Formula, Space group, Case, lab value, Theory, Lattice thermal conductivity in its best direction at 300 K by the Boltzmann equation in PBEsol [W/(m K)], Mean lattice thermal conductivity with one isotope of each element at 300 K by the Boltzmann equation in PBEsol [W/(m K)], Share of the heat-carrying phonons' scattering that is by four-phonon collisions at 300 K by the Boltzmann equation in PBEsol [%], Free path beyond which half of the heat is carried at 300 K by the Boltzmann equation in PBEsol [nm], Lattice thermal conductivity along a at 300 K by the Boltzmann equation in PBEsol [W/(m K)], Lattice thermal conductivity along b at 300 K by the Boltzmann equation in PBEsol [W/(m K)]
rhombohedral CuLuO2, R-3m, temperature: 300, -, PBEsol, 15.69, 13.98, 22.1, 111.4, 12.99, 12.99
hexagonal Ca7Ge6La2O34Pb6Si3, P-6, temperature: 300, -, PBEsol, 1.05, 0.94, 11.6, 33.1, 0.88, 0.88
rhombohedral ordered Ga0.2Al0.8N, R3m, "temperature: 300, grain: 20", -, PBEsol, 162.46, 134.51, 2.3, 130.9, 162.46, 162.46
cubic beryllium oxide, F-43m, "temperature: 300, grain: 20", "BeO (bromellite, P63mc): thermal conductivity = 370 W/(m K) (in the basal plane)", PBEsol, 426.15, 434.35, 4.9, 106.0, 426.15, 426.15
tetragonal Ag2CdSiTe4, I-42m, temperature: 300, -, PBEsol, 1.31, 1.25, 27.4, 42.2, 1.31, 1.31
HfSnO4, Cmmm, "temperature: 300, grain: 20", -, PBEsol, 40.80, 29.28, 4.2, 65.7, 22.30, 23.23
cubic gallium nitride, -, "temperature: 300, grain: 20", "GaN (P63mc): thermal conductivity = 2 W/(cm K) (single crystal, 1e+18 carriers per cm³, in the basal plane, 298 K, n-type, laser flash)", PBEsol, 215.42, 303.23, 6.8, 282.2, 215.42, 215.42